Formula, Space group, Case, Method, Result
V₂NiRu, "P4/mmm, No. 123", recoil-free γ-ray resonance absorption by ruthenium-99, DFT (r2SCAN), chemical isomer shift of Ru relative to ruthenium metal 0.21 mm/s; Ru Mössbauer quadrupole coupling constant e²qQ 0.34 mm/s; Vzz at the Ru nucleus 4.36 ×10²¹ V/m²; EFG asymmetry parameter η at the Ru site 0.06
Sc₃RuPt₂, "P-3m1, No. 164", recoil-free γ-ray resonance absorption by ruthenium-99, DFT (r2SCAN), chemical isomer shift of Ru relative to ruthenium metal -0.14 mm/s; Ru Mössbauer quadrupole coupling constant e²qQ 0.00 mm/s; Vzz at the Ru nucleus 0.032 ×10²¹ V/m²; EFG asymmetry parameter η at the Ru site 0.00
Ru₂Al₉, "P2₁/c, No. 14", recoil-free γ-ray resonance absorption by ruthenium-99, DFT (r2SCAN), chemical isomer shift of Ru relative to ruthenium metal -0.19 mm/s; Ru Mössbauer quadrupole coupling constant e²qQ -0.16 mm/s; Vzz at the Ru nucleus -2.13 ×10²¹ V/m²; EFG asymmetry parameter η at the Ru site 0.42
C₆H₅Cl₃KNO₅Ru, "P-1, No. 2", recoil-free γ-ray resonance absorption by ruthenium-99, r²SCAN+rVV10, chemical isomer shift of Ru relative to ruthenium metal -0.27 mm/s; Ru Mössbauer quadrupole coupling constant e²qQ 0.26 mm/s; Vzz at the Ru nucleus 3.30 ×10²¹ V/m²; EFG asymmetry parameter η at the Ru site 0.36
Hf3TiRu2, P4/mmm, 99Ru Mössbauer spectrum, DFT (r2SCAN), chemical isomer shift of Ru relative to ruthenium metal -0.08 mm/s; Ru Mössbauer quadrupole coupling constant e²qQ -0.20 mm/s; Vzz at the Ru nucleus -2.53 ×10²¹ V/m²; EFG asymmetry parameter η at the Ru site 0.00
ordered Sr₀.₅Ca₀.₅RuGe, "P4mm, No. 99", recoil-free γ-ray resonance absorption by ruthenium-99, DFT (r2SCAN), chemical isomer shift of Ru relative to ruthenium metal -0.47 mm/s; Ru Mössbauer quadrupole coupling constant e²qQ 0.58 mm/s; Vzz at the Ru nucleus 7.54 ×10²¹ V/m²; EFG asymmetry parameter η at the Ru site 0.00
Cs₂RuBr₅Cl, "I4mm, No. 107", recoil-free γ-ray resonance absorption by ruthenium-99, r²SCAN+rVV10, chemical isomer shift of Ru relative to ruthenium metal -0.46 mm/s; Ru Mössbauer quadrupole coupling constant e²qQ 1.52 mm/s; Vzz at the Ru nucleus 19.6 ×10²¹ V/m²; EFG asymmetry parameter η at the Ru site 0.00
ScRuPdAl, "F-43m, No. 216", recoil-free γ-ray resonance absorption by ruthenium-99, DFT (r2SCAN), chemical isomer shift of Ru relative to ruthenium metal -0.45 mm/s; Ru Mössbauer quadrupole coupling constant e²qQ 0.00 mm/s